Relaxed structures from a DFT study of the etch step (*O)2SiF2 + HF(g) + NH3(g) → (*O)SiF3 + *OH + NH3(g) (HF breaking the Si-O back bond, with NH3 as the proton's relay; once the site has reacted with 1 HF) on amorphous SiO2 with 1.4 free OH per nm²

They can include metastable forms, forms that only their symmetry keeps from distorting, and reference structures, such as a clean host or a free molecule. Many lattices were held, and may come from another functional. Learned potentials proposed many of the starting structures, and made any amorphous part.

A slab (3 F, 12 H, 1 N, 57 O and 29 Si atoms), relaxed in r2SCAN+rVV10 with the first 34 atoms held:
102
Lattice="12.0481 0 0 -0.1842 12.0409 0 0 0 27.5" pbc="T T F"
H 6.495 8.504 6
H 1.397 2.37 6.221
H 5.891 4.253 6.189
H 11.44 11.547 6.235
O 0.269 11.591 6.618
O 0.771 2.226 6.933
O 8.161 3.645 7.092
H 10.633 4.226 7.212
Si 6.606 3.958 7.436
Si 6.571 8.685 7.449
Si 0.771 0.764 7.654
O 7.192 10.182 7.743
H 2.94 4.14 7.884
Si 9.444 3.98 8.027
O 5.941 2.668 8.148
O 7.549 7.546 8.092
O 5.076 8.57 8.086
O 2.237 0.405 8.21
O 6.488 5.182 8.481
O 9.145 0.083 8.704
O 11.695 0.874 8.784
O 9.067 5.368 8.81
O 3.884 10.753 8.875
O 9.703 2.679 8.951
Si 7.654 6.183 8.968
Si 7.948 10.878 9
Si 3.326 0.06 9.347
Si 10.2 1.178 9.301
Si 4.285 9.267 9.312
O 8.806 9.659 9.647
O 2.968 8.441 9.835
O 6.863 11.426 10.101
O 5.329 9.28 10.562
O 2.308 11.819 10.685
Si 3.033 4.282 9.375
O 4.47 1.139 9.64
Si 5.364 2.461 9.623
O 3.03 5.871 9.585
O 4.421 3.701 10.025
O 1.815 3.586 10.203
O 6.705 2.323 10.529
O 7.312 6.403 10.534
Si 2.841 7.056 10.643
O 10.378 1.077 10.887
Si 9.123 9.432 11.26
O 1.405 6.931 11.366
O 9.1 3.196 11.614
O 11.769 3.215 11.728
O 4.098 7.103 11.677
O 10.57 10.014 11.663
Si 7.05 11.512 11.696
Si 7.693 2.443 11.766
Si 1.339 3.361 11.752
O 8.959 7.906 11.765
Si 10.467 2.318 11.941
Si 5.016 8.424 11.942
Si 7.636 6.983 12.011
O 7.984 10.276 12.076
Si 1.983 0.297 12.15
O 8.151 0.836 12.191
O 1.976 1.938 12.253
O 6.422 7.931 12.535
O 0.298 11.803 12.471
O 1.728 4.692 12.633
O 5.736 11.806 12.581
Si 1.05 6.209 12.785
O 4.205 9.408 12.903
O 6.856 2.974 12.998
Si 11.263 10.69 12.982
O 7.766 5.802 13.104
O 11.526 6.035 13.079
O 2.841 11.728 13.233
O 10.311 1.651 13.382
O 0.05 9.538 13.755
Si 9.094 0.546 13.864
O 1.58 7.272 13.919
Si 3.565 10.457 13.942
O 10.025 11.337 13.87
Si 5.973 11.981 14.237
O 7.562 11.628 14.377
Si 7.062 2.606 14.569
F 11.777 4.209 14.587
Si 10.854 5.686 14.553
F 10.051 7.154 14.594
Si 1.158 8.704 14.629
Si 7.949 5.36 14.674
O 5.928 1.46 14.829
O 9.474 4.803 14.759
O 2.478 9.647 14.802
O 4.809 11.037 14.849
O 8.487 1.841 14.853
O 7.043 4.079 15.222
H 11.221 3.264 15.617
H 8.107 7.325 15.618
O 7.55 6.543 15.697
H 9.757 2.462 15.788
F 11.56 6.026 15.991
O 0.624 8.475 16.127
N 10.628 2.72 16.31
H 0.108 7.672 16.278
H 11.108 1.89 16.647
H 10.396 3.332 17.087

A slab (3 F, 12 H, 1 N, 57 O and 29 Si atoms), relaxed in r2SCAN+rVV10 with the first 34 atoms held:
102
Lattice="12.0481 0 0 -0.1842 12.0409 0 0 0 27.5" pbc="T T F"
H 6.495 8.504 6
H 1.397 2.37 6.221
H 5.891 4.253 6.189
H 11.44 11.547 6.235
O 0.269 11.591 6.618
O 0.771 2.226 6.933
O 8.161 3.645 7.092
H 10.633 4.226 7.212
Si 6.606 3.958 7.436
Si 6.571 8.685 7.449
Si 0.771 0.764 7.654
O 7.192 10.182 7.743
H 2.94 4.14 7.884
Si 9.444 3.98 8.027
O 5.941 2.668 8.148
O 7.549 7.546 8.092
O 5.076 8.57 8.086
O 2.237 0.405 8.21
O 6.488 5.182 8.481
O 9.145 0.083 8.704
O 11.695 0.874 8.784
O 9.067 5.368 8.81
O 3.884 10.753 8.875
O 9.703 2.679 8.951
Si 7.654 6.183 8.968
Si 7.948 10.878 9
Si 3.326 0.06 9.347
Si 10.2 1.178 9.301
Si 4.285 9.267 9.312
O 8.806 9.659 9.647
O 2.968 8.441 9.835
O 6.863 11.426 10.101
O 5.329 9.28 10.562
O 2.308 11.819 10.685
Si 3.033 4.286 9.374
O 4.468 1.143 9.637
Si 5.364 2.465 9.625
O 3.043 5.877 9.579
O 4.415 3.702 10.024
O 1.812 3.613 10.218
O 6.695 2.353 10.541
O 7.304 6.427 10.525
Si 2.851 7.055 10.642
O 10.396 1.076 10.882
Si 9.121 9.439 11.268
O 1.415 6.895 11.372
O 9.105 3.198 11.606
O 11.768 3.222 11.75
O 4.094 7.112 11.689
O 10.572 10.002 11.691
Si 7.063 11.533 11.699
Si 7.695 2.443 11.774
Si 1.337 3.346 11.758
O 8.957 7.909 11.786
Si 10.463 2.313 11.938
Si 5.012 8.439 11.944
Si 7.613 7.003 12.004
O 7.987 10.285 12.075
Si 1.988 0.284 12.157
O 8.156 0.85 12.163
O 1.973 1.925 12.246
O 6.416 7.955 12.536
O 0.313 11.773 12.482
O 5.751 11.815 12.594
O 1.715 4.66 12.685
Si 1.067 6.186 12.793
O 4.2 9.426 12.894
O 6.886 2.976 13.024
Si 11.264 10.686 13.011
O 7.702 5.802 13.076
O 11.522 5.931 13.058
O 2.847 11.732 13.244
O 10.334 1.644 13.373
O 0.027 9.521 13.801
Si 9.141 0.567 13.936
O 1.522 7.26 13.933
O 10.047 11.339 13.908
Si 3.582 10.467 13.952
Si 6 11.992 14.25
O 7.591 11.642 14.378
Si 10.872 5.772 14.526
Si 7.125 2.597 14.593
O 9.543 4.894 14.576
Si 7.971 5.379 14.629
Si 1.163 8.711 14.658
O 2.499 9.626 14.793
O 5.969 1.468 14.855
O 8.543 1.852 14.886
O 4.827 11.047 14.852
F 10.579 7.226 15.074
O 7.142 4.084 15.231
F 11.94 5.104 15.481
O 7.716 6.652 15.564
O 0.715 8.482 16.187
H 9.681 2.99 16.39
H 8.176 6.571 16.422
H 11.894 8.108 16.352
N 10.069 3.409 17.235
H 11.08 3.377 17.153
H 9.677 4.772 17.37
F 9.437 5.787 17.426
H 9.8 2.832 18.025

A slab (3 F, 12 H, 1 N, 57 O and 29 Si atoms), relaxed in r2SCAN+rVV10 with the first 34 atoms held:
102
Lattice="12.0481 0 0 -0.1842 12.0409 0 0 0 27.5" pbc="T T F"
H 6.495 8.504 6
H 1.397 2.37 6.221
H 5.891 4.253 6.189
H 11.44 11.547 6.235
O 0.269 11.591 6.618
O 0.771 2.226 6.933
O 8.161 3.645 7.092
H 10.633 4.226 7.212
Si 6.606 3.958 7.436
Si 6.571 8.685 7.449
Si 0.771 0.764 7.654
O 7.192 10.182 7.743
H 2.94 4.14 7.884
Si 9.444 3.98 8.027
O 5.941 2.668 8.148
O 7.549 7.546 8.092
O 5.076 8.57 8.086
O 2.237 0.405 8.21
O 6.488 5.182 8.481
O 9.145 0.083 8.704
O 11.695 0.874 8.784
O 9.067 5.368 8.81
O 3.884 10.753 8.875
O 9.703 2.679 8.951
Si 7.654 6.183 8.968
Si 7.948 10.878 9
Si 3.326 0.06 9.347
Si 10.2 1.178 9.301
Si 4.285 9.267 9.312
O 8.806 9.659 9.647
O 2.968 8.441 9.835
O 6.863 11.426 10.101
O 5.329 9.28 10.562
O 2.308 11.819 10.685
Si 3.031 4.285 9.375
O 4.467 1.143 9.638
Si 5.363 2.465 9.625
O 3.036 5.876 9.583
O 4.414 3.703 10.024
O 1.811 3.61 10.22
O 6.694 2.353 10.541
O 7.304 6.426 10.525
Si 2.85 7.057 10.644
O 10.396 1.076 10.883
Si 9.123 9.438 11.267
O 1.417 6.903 11.382
O 9.104 3.197 11.609
O 4.096 7.11 11.687
O 10.573 9.999 11.692
Si 7.064 11.531 11.699
Si 7.694 2.442 11.775
O 11.766 3.223 11.754
Si 1.336 3.346 11.76
O 8.958 7.908 11.784
Si 10.462 2.312 11.94
Si 5.013 8.439 11.944
Si 7.614 7.003 12.004
O 7.989 10.285 12.075
Si 1.989 0.282 12.157
O 8.156 0.849 12.163
O 1.97 1.924 12.248
O 6.418 7.958 12.535
O 0.316 11.766 12.487
O 5.751 11.812 12.594
O 1.715 4.661 12.686
Si 1.069 6.187 12.799
O 4.198 9.423 12.893
O 6.882 2.973 13.023
Si 11.265 10.681 13.014
O 7.7 5.803 13.077
O 11.524 5.935 13.066
O 2.852 11.733 13.243
O 10.334 1.641 13.374
O 0.025 9.513 13.805
Si 9.14 0.563 13.936
O 1.524 7.257 13.945
O 10.048 11.336 13.91
Si 3.583 10.466 13.951
Si 6.001 11.988 14.251
O 7.591 11.639 14.378
Si 10.884 5.733 14.533
Si 7.122 2.595 14.592
O 9.541 4.878 14.566
Si 7.973 5.375 14.628
Si 1.165 8.711 14.664
O 2.498 9.631 14.792
O 5.969 1.464 14.856
O 8.54 1.849 14.883
O 4.828 11.043 14.853
F 10.62 7.17 15.14
O 7.14 4.081 15.23
F 11.952 5.015 15.453
O 7.726 6.648 15.565
O 0.723 8.493 16.196
H 9.662 2.911 16.345
H 8.164 6.545 16.432
H -0.123 8.07 16.365
H 11.081 3.315 17.061
N 10.073 3.326 17.181
H 9.655 4.675 17.354
F 9.393 5.684 17.438
H 9.844 2.732 17.971

A slab (3 F, 12 H, 1 N, 57 O and 29 Si atoms), relaxed in r2SCAN+rVV10 with the first 34 atoms held:
102
Lattice="12.0481 0 0 -0.1842 12.0409 0 0 0 27.5" pbc="T T F"
H 6.495 8.504 6
H 1.397 2.37 6.221
H 5.891 4.253 6.189
H 11.44 11.547 6.235
O 0.269 11.591 6.618
O 0.771 2.226 6.933
O 8.161 3.645 7.092
H 10.633 4.226 7.212
Si 6.606 3.958 7.436
Si 6.571 8.685 7.449
Si 0.771 0.764 7.654
O 7.192 10.182 7.743
H 2.94 4.14 7.884
Si 9.444 3.98 8.027
O 5.941 2.668 8.148
O 7.549 7.546 8.092
O 5.076 8.57 8.086
O 2.237 0.405 8.21
O 6.488 5.182 8.481
O 9.145 0.083 8.704
O 11.695 0.874 8.784
O 9.067 5.368 8.81
O 3.884 10.753 8.875
O 9.703 2.679 8.951
Si 7.654 6.183 8.968
Si 7.948 10.878 9
Si 3.326 0.06 9.347
Si 10.2 1.178 9.301
Si 4.285 9.267 9.312
O 8.806 9.659 9.647
O 2.968 8.441 9.835
O 6.863 11.426 10.101
O 5.329 9.28 10.562
O 2.308 11.819 10.685
Si 2.951 4.301 9.368
O 4.475 1.15 9.647
Si 5.326 2.515 9.628
O 2.981 5.892 9.575
O 4.324 3.714 9.997
O 1.726 3.649 10.23
O 7.33 6.42 10.535
O 6.58 2.633 10.638
Si 2.845 7.064 10.65
O 10.471 1.097 10.876
Si 9.121 9.49 11.291
O 1.428 6.92 11.418
O 9.136 3.251 11.54
Si 7.718 2.493 11.747
O 4.106 7.118 11.683
Si 7.087 11.6 11.676
Si 1.333 3.359 11.793
O 8.973 7.946 11.793
O 10.541 10.079 11.805
O 8.124 0.921 11.851
Si 10.435 2.32 11.933
O 11.771 3.209 11.893
Si 5.033 8.438 11.943
Si 7.653 7.008 12
O 7.97 10.319 12.083
Si 2.028 0.303 12.166
O 2.024 1.946 12.237
O 6.434 7.93 12.547
O 0.35 11.817 12.537
O 5.798 11.878 12.62
O 1.745 4.673 12.713
Si 1.14 6.212 12.852
O 4.27 9.434 12.922
O 7.789 5.832 13.11
Si 11.335 10.711 13.099
O 7.172 2.921 13.177
O 11.6 6.007 13.17
O 2.909 11.747 13.238
O 10.197 1.633 13.356
O 0.152 9.523 13.782
O 1.68 7.279 13.962
Si 3.659 10.499 13.963
Si 9.315 0.556 14.238
O 10.241 11.369 14.163
Si 6.268 0.004 14.251
O 7.702 11.705 14.307
Si 10.858 6.02 14.594
O 9.605 5.03 14.717
Si 8.012 5.379 14.666
Si 1.265 8.72 14.679
Si 7.345 2.558 14.752
O 2.588 9.665 14.83
F 10.311 7.48 14.868
O 4.919 11.082 14.855
O 6.125 1.477 14.957
O 8.71 1.779 15.224
O 7.276 4.076 15.333
H 7.566 7.482 15.291
F 11.858 5.615 15.74
O 7.602 6.596 15.665
O 0.698 8.369 16.13
H -0.042 8.898 16.507
F 10.645 9.485 17.2
H 9.027 6.942 17.256
H 10.252 8.573 17.485
H 10.585 6.607 17.678
N 9.808 7.241 17.839
H 9.529 7.147 18.809

A slab (3 F, 12 H, 1 N, 57 O and 29 Si atoms), relaxed in r2SCAN+rVV10 with the first 34 atoms held:
102
Lattice="12.0481 0 0 -0.1842 12.0409 0 0 0 27.5" pbc="T T F"
H 6.495 8.504 6
H 1.397 2.37 6.221
H 5.891 4.253 6.189
H 11.44 11.547 6.235
O 0.269 11.591 6.618
O 0.771 2.226 6.933
O 8.161 3.645 7.092
H 10.633 4.226 7.212
Si 6.606 3.958 7.436
Si 6.571 8.685 7.449
Si 0.771 0.764 7.654
O 7.192 10.182 7.743
H 2.94 4.14 7.884
Si 9.444 3.98 8.027
O 5.941 2.668 8.148
O 7.549 7.546 8.092
O 5.076 8.57 8.086
O 2.237 0.405 8.21
O 6.488 5.182 8.481
O 9.145 0.083 8.704
O 11.695 0.874 8.784
O 9.067 5.368 8.81
O 3.884 10.753 8.875
O 9.703 2.679 8.951
Si 7.654 6.183 8.968
Si 7.948 10.878 9
Si 3.326 0.06 9.347
Si 10.2 1.178 9.301
Si 4.285 9.267 9.312
O 8.806 9.659 9.647
O 2.968 8.441 9.835
O 6.863 11.426 10.101
O 5.329 9.28 10.562
O 2.308 11.819 10.685
Si 2.95 4.302 9.368
O 4.474 1.151 9.648
Si 5.326 2.516 9.629
O 2.977 5.892 9.58
O 4.324 3.716 9.997
O 1.726 3.65 10.233
O 7.327 6.422 10.534
O 6.579 2.634 10.639
Si 2.844 7.066 10.654
O 10.474 1.099 10.875
Si 9.122 9.489 11.291
O 1.43 6.925 11.428
O 9.137 3.251 11.539
Si 7.719 2.491 11.747
O 4.106 7.119 11.684
Si 7.09 11.6 11.675
O 8.128 0.92 11.845
Si 1.334 3.361 11.796
O 8.974 7.945 11.791
O 10.541 10.079 11.806
Si 10.436 2.321 11.933
O 11.772 3.211 11.896
Si 5.036 8.438 11.943
Si 7.656 7.005 11.998
O 7.969 10.317 12.083
Si 2.029 0.304 12.165
O 2.026 1.948 12.239
O 6.436 7.926 12.548
O 0.352 11.819 12.536
O 5.803 11.88 12.622
O 1.745 4.674 12.718
Si 1.142 6.214 12.863
O 4.278 9.433 12.926
O 7.792 5.822 13.101
Si 11.338 10.712 13.098
O 7.177 2.914 13.179
O 11.603 6.012 13.19
O 2.912 11.747 13.236
O 10.197 1.634 13.356
O 0.162 9.524 13.775
O 1.687 7.28 13.973
Si 3.665 10.502 13.962
Si 9.32 0.555 14.241
O 10.247 11.37 14.164
Si 6.274 0.007 14.252
O 7.707 11.705 14.307
Si 10.854 6.046 14.61
O 9.6 5.059 14.741
Si 8.004 5.386 14.664
Si 1.271 8.725 14.68
Si 7.353 2.557 14.755
O 2.596 9.668 14.832
F 10.308 7.508 14.863
O 4.923 11.086 14.856
O 6.132 1.476 14.964
O 8.716 1.776 15.229
H 7.422 7.473 15.223
O 7.283 4.075 15.333
O 7.561 6.614 15.635
F 11.849 5.653 15.766
O 0.698 8.39 16.133
H -0.045 8.932 16.487
F 10.641 9.582 17.112
H 8.929 7.106 17.199
H 10.202 8.697 17.418
H 10.452 6.731 17.703
N 9.694 7.4 17.805
H 9.37 7.355 18.765

A slab (3 F, 12 H, 1 N, 57 O and 29 Si atoms), relaxed in r2SCAN+rVV10 with the first 34 atoms held:
102
Lattice="12.0481 0 0 -0.1842 12.0409 0 0 0 27.5" pbc="T T F"
H 6.495 8.504 6
H 1.397 2.37 6.221
H 5.891 4.253 6.189
H 11.44 11.547 6.235
O 0.269 11.591 6.618
O 0.771 2.226 6.933
O 8.161 3.645 7.092
H 10.633 4.226 7.212
Si 6.606 3.958 7.436
Si 6.571 8.685 7.449
Si 0.771 0.764 7.654
O 7.192 10.182 7.743
H 2.94 4.14 7.884
Si 9.444 3.98 8.027
O 5.941 2.668 8.148
O 7.549 7.546 8.092
O 5.076 8.57 8.086
O 2.237 0.405 8.21
O 6.488 5.182 8.481
O 9.145 0.083 8.704
O 11.695 0.874 8.784
O 9.067 5.368 8.81
O 3.884 10.753 8.875
O 9.703 2.679 8.951
Si 7.654 6.183 8.968
Si 7.948 10.878 9
Si 3.326 0.06 9.347
Si 10.2 1.178 9.301
Si 4.285 9.267 9.312
O 8.806 9.659 9.647
O 2.968 8.441 9.835
O 6.863 11.426 10.101
O 5.329 9.28 10.562
O 2.308 11.819 10.685
Si 2.948 4.298 9.368
O 4.472 1.152 9.648
Si 5.324 2.515 9.626
O 2.965 5.887 9.584
O 4.323 3.715 9.997
O 1.724 3.633 10.224
O 7.336 6.42 10.535
O 6.578 2.625 10.635
Si 2.845 7.067 10.652
O 10.48 1.103 10.877
Si 9.114 9.478 11.294
O 1.427 6.944 11.423
O 9.131 3.251 11.539
Si 7.716 2.484 11.742
O 4.103 7.117 11.684
Si 7.089 11.597 11.675
O 8.136 0.914 11.843
Si 1.332 3.358 11.788
O 8.973 7.938 11.799
O 10.533 10.075 11.815
Si 10.433 2.328 11.929
O 11.768 3.217 11.899
Si 5.039 8.434 11.942
Si 7.651 6.996 12.013
O 7.967 10.316 12.085
Si 2.029 0.297 12.167
O 2.008 1.94 12.241
O 6.434 7.928 12.535
O 0.361 11.788 12.551
O 5.803 11.887 12.621
O 1.751 4.678 12.695
Si 1.126 6.21 12.838
O 4.269 9.437 12.911
O 7.766 5.798 13.098
O 11.585 5.983 13.131
Si 11.33 10.696 13.107
O 7.162 2.889 13.174
O 2.918 11.754 13.236
O 10.197 1.644 13.359
O 0.113 9.495 13.816
O 1.625 7.262 13.987
Si 3.666 10.499 13.954
Si 9.313 0.558 14.223
O 10.245 11.377 14.174
Si 6.266 0.004 14.252
O 7.705 11.719 14.303
O 9.622 4.911 14.617
Si 10.954 5.781 14.597
Si 8.047 5.382 14.654
Si 1.267 8.724 14.689
Si 7.335 2.561 14.75
O 2.584 9.668 14.81
O 4.918 11.084 14.852
O 6.129 1.469 14.977
O 8.717 1.784 15.236
F 10.678 7.214 15.209
O 7.288 4.072 15.326
F -0.025 5.073 15.523
O 7.768 6.669 15.565
O 0.82 8.524 16.223
H 8.194 6.59 16.441
H -0.03 8.109 16.39
H 9.743 2.979 16.642
H 11.181 3.509 17.228
N 10.182 3.491 17.407
H 9.713 4.839 17.486
F 9.423 5.84 17.506
H 10.026 2.97 18.263

A slab (3 F, 9 H, 57 O and 29 Si atoms), relaxed in r2SCAN+rVV10 with the first 34 atoms held:
98
Lattice="12.0481 0 0 -0.1842 12.0409 0 0 0 27.5" pbc="T T F"
H 6.495 8.504 6
H 1.397 2.37 6.221
H 5.891 4.253 6.189
H 11.44 11.547 6.235
O 0.269 11.591 6.618
O 0.771 2.226 6.933
O 8.161 3.645 7.092
H 10.633 4.226 7.212
Si 6.606 3.958 7.436
Si 6.571 8.685 7.449
Si 0.771 0.764 7.654
O 7.192 10.182 7.743
H 2.94 4.14 7.884
Si 9.444 3.98 8.027
O 5.941 2.668 8.148
O 7.549 7.546 8.092
O 5.076 8.57 8.086
O 2.237 0.405 8.21
O 6.488 5.182 8.481
O 9.145 0.083 8.704
O 11.695 0.874 8.784
O 9.067 5.368 8.81
O 3.884 10.753 8.875
O 9.703 2.679 8.951
Si 7.654 6.183 8.968
Si 7.948 10.878 9
Si 3.326 0.06 9.347
Si 10.2 1.178 9.301
Si 4.285 9.267 9.312
O 8.806 9.659 9.647
O 2.968 8.441 9.835
O 6.863 11.426 10.101
O 5.329 9.28 10.562
O 2.308 11.819 10.685
Si 3.041 4.288 9.376
O 4.468 1.138 9.63
Si 5.362 2.458 9.623
O 3.105 5.881 9.564
O 4.416 3.694 10.029
O 1.815 3.652 10.235
O 6.683 2.336 10.543
O 7.325 6.408 10.539
Si 2.889 7.048 10.632
O 10.341 1.043 10.883
O 1.466 6.913 11.345
Si 9.116 9.45 11.261
O 9.071 3.189 11.6
O 11.727 3.166 11.657
Si 1.279 3.348 11.75
O 4.148 7.093 11.682
O 10.556 10.025 11.678
Si 7.043 11.524 11.705
Si 7.662 2.446 11.79
O 9.003 7.896 11.756
Si 10.421 2.293 11.93
Si 5.035 8.448 11.943
Si 7.66 6.99 12.009
O 7.964 10.266 12.071
Si 1.965 0.289 12.152
O 8.11 0.849 12.191
O 1.949 1.934 12.238
H 10.786 6.808 12.47
O 6.446 7.946 12.528
O 0.287 11.785 12.478
O 11.342 6.035 12.632
O 5.718 11.775 12.588
O 1.529 4.67 12.703
Si 0.898 6.205 12.7
O 4.199 9.389 12.913
O 6.84 3.016 13.019
Si 11.22 10.718 13.01
O 7.776 5.84 13.153
O 2.807 11.697 13.238
H 4.925 5.994 13.346
O 10.3 1.645 13.371
O -0.054 9.525 13.792
Si 9.091 0.585 13.947
O 1.335 7.221 13.899
O 9.998 11.351 13.903
Si 3.532 10.43 13.953
O 5.272 5.629 14.167
Si 5.955 11.977 14.25
O 7.547 11.632 14.39
Si 6.844 5.527 14.494
F 8.74 8.529 14.521
Si 7.071 2.609 14.594
Si 1.063 8.673 14.629
O 5.915 1.463 14.816
O 2.428 9.561 14.751
O 4.776 11.025 14.849
O 8.483 1.871 14.858
O 7.05 4.086 15.254
O 7.317 6.626 15.603
Si 8.31 7.837 15.866
O 0.575 8.439 16.145
H 11.806 7.961 16.311
F 9.65 7.354 16.545
F 7.65 8.9 16.799

A slab (3 F, 9 H, 57 O and 29 Si atoms), relaxed in r2SCAN+rVV10 with the first 34 atoms held:
98
Lattice="12.0481 0 0 -0.1842 12.0409 0 0 0 27.5" pbc="T T F"
H 6.495 8.504 6
H 1.397 2.37 6.221
H 5.891 4.253 6.189
H 11.44 11.547 6.235
O 0.269 11.591 6.618
O 0.771 2.226 6.933
O 8.161 3.645 7.092
H 10.633 4.226 7.212
Si 6.606 3.958 7.436
Si 6.571 8.685 7.449
Si 0.771 0.764 7.654
O 7.192 10.182 7.743
H 2.94 4.14 7.884
Si 9.444 3.98 8.027
O 5.941 2.668 8.148
O 7.549 7.546 8.092
O 5.076 8.57 8.086
O 2.237 0.405 8.21
O 6.488 5.182 8.481
O 9.145 0.083 8.704
O 11.695 0.874 8.784
O 9.067 5.368 8.81
O 3.884 10.753 8.875
O 9.703 2.679 8.951
Si 7.654 6.183 8.968
Si 7.948 10.878 9
Si 3.326 0.06 9.347
Si 10.2 1.178 9.301
Si 4.285 9.267 9.312
O 8.806 9.659 9.647
O 2.968 8.441 9.835
O 6.863 11.426 10.101
O 5.329 9.28 10.562
O 2.308 11.819 10.685
Si 3.035 4.285 9.375
O 4.472 1.136 9.633
Si 5.364 2.46 9.624
O 3.093 5.877 9.569
O 4.408 3.689 10.031
O 1.801 3.638 10.223
O 6.69 2.356 10.543
O 7.316 6.391 10.539
Si 2.877 7.048 10.635
O 10.376 1.063 10.882
O 1.453 6.893 11.348
Si 9.115 9.447 11.264
O 9.088 3.199 11.612
O 11.722 3.234 11.715
O 4.131 7.099 11.688
O 8.974 7.904 11.732
O 10.55 10.035 11.682
Si 7.05 11.532 11.704
Si 7.672 2.452 11.79
Si 1.301 3.349 11.754
Si 10.437 2.294 11.941
Si 5.031 8.448 11.944
Si 7.659 6.992 12.004
O 7.966 10.275 12.073
Si 1.963 0.278 12.153
O 8.126 0.858 12.175
O 1.935 1.924 12.233
H 10.962 5.346 12.359
O 6.432 7.93 12.531
O 0.284 11.782 12.477
O 5.727 11.797 12.588
O 1.61 4.664 12.692
Si 0.947 6.194 12.734
O 11.385 6.083 12.811
O 4.205 9.399 12.913
O 6.856 3.017 13.023
Si 11.223 10.709 13.014
O 7.785 5.836 13.145
O 2.809 11.699 13.24
O 10.316 1.644 13.377
H 4.935 6.009 13.369
O -0.033 9.533 13.799
O 1.385 7.232 13.902
O 10.009 11.351 13.915
Si 9.106 0.582 13.958
Si 3.54 10.436 13.959
O 5.287 5.621 14.177
Si 5.964 11.99 14.249
O 7.555 11.642 14.387
Si 6.863 5.533 14.493
F 8.694 8.588 14.505
Si 7.089 2.615 14.599
Si 1.079 8.678 14.633
O 5.93 1.472 14.824
O 2.443 9.569 14.766
O 4.785 11.038 14.848
O 8.501 1.874 14.861
O 7.075 4.092 15.256
O 7.343 6.635 15.594
Si 8.341 7.846 15.844
O 0.584 8.429 16.144
H 11.805 7.959 16.291
F 9.713 7.355 16.45
F 7.717 8.872 16.843

A slab (3 F, 9 H, 57 O and 29 Si atoms), relaxed in r2SCAN+rVV10 with the first 34 atoms held:
98
Lattice="12.0481 0 0 -0.1842 12.0409 0 0 0 27.5" pbc="T T F"
H 6.495 8.504 6
H 1.397 2.37 6.221
H 5.891 4.253 6.189
H 11.44 11.547 6.235
O 0.269 11.591 6.618
O 0.771 2.226 6.933
O 8.161 3.645 7.092
H 10.633 4.226 7.212
Si 6.606 3.958 7.436
Si 6.571 8.685 7.449
Si 0.771 0.764 7.654
O 7.192 10.182 7.743
H 2.94 4.14 7.884
Si 9.444 3.98 8.027
O 5.941 2.668 8.148
O 7.549 7.546 8.092
O 5.076 8.57 8.086
O 2.237 0.405 8.21
O 6.488 5.182 8.481
O 9.145 0.083 8.704
O 11.695 0.874 8.784
O 9.067 5.368 8.81
O 3.884 10.753 8.875
O 9.703 2.679 8.951
Si 7.654 6.183 8.968
Si 7.948 10.878 9
Si 3.326 0.06 9.347
Si 10.2 1.178 9.301
Si 4.285 9.267 9.312
O 8.806 9.659 9.647
O 2.968 8.441 9.835
O 6.863 11.426 10.101
O 5.329 9.28 10.562
O 2.308 11.819 10.685
Si 3.039 4.288 9.375
O 4.468 1.138 9.633
Si 5.361 2.459 9.621
O 3.085 5.88 9.56
O 4.417 3.695 10.027
O 1.815 3.643 10.232
O 6.694 2.33 10.524
O 7.337 6.415 10.54
Si 2.888 7.048 10.631
O 10.341 1.047 10.883
O 1.463 6.926 11.348
Si 9.115 9.462 11.264
O 9.071 3.192 11.615
O 11.727 3.17 11.653
Si 1.279 3.35 11.748
O 4.146 7.093 11.664
O 10.556 10.035 11.681
Si 7.039 11.531 11.703
Si 7.66 2.446 11.779
O 8.999 7.917 11.79
Si 10.426 2.295 11.93
Si 5.039 8.425 11.941
Si 7.667 6.981 12.014
O 7.958 10.271 12.077
Si 1.97 0.293 12.152
O 8.113 0.852 12.183
O 1.948 1.937 12.241
H 10.799 6.826 12.445
O 0.293 11.787 12.488
O 11.342 6.051 12.64
O 6.448 7.92 12.551
O 5.719 11.792 12.59
O 1.532 4.675 12.694
Si 0.903 6.207 12.698
O 4.236 9.386 12.924
O 6.81 3.011 12.988
Si 11.224 10.723 13.017
O 7.859 5.824 13.127
O 2.828 11.707 13.225
O 10.31 1.636 13.367
O -0.051 9.529 13.8
Si 9.091 0.596 13.938
O 1.337 7.212 13.91
Si 3.545 10.437 13.939
O 9.988 11.35 13.901
Si 5.951 11.998 14.25
O 7.544 11.661 14.4
Si 7.046 2.631 14.561
Si 1.072 8.674 14.627
Si 7.712 5.52 14.739
O 2.43 9.577 14.724
O 5.903 1.484 14.817
O 8.475 1.913 14.816
F 11.373 4.002 14.79
O 4.781 11.038 14.85
H 6.7 7.501 14.951
O 7.011 4.113 15.209
O 9.242 5.459 15.28
O 6.874 6.697 15.447
Si 10.518 4.735 15.877
O 0.592 8.441 16.143
H 0.2 7.595 16.378
F 11.459 5.829 16.521
F 10.15 3.712 17.001
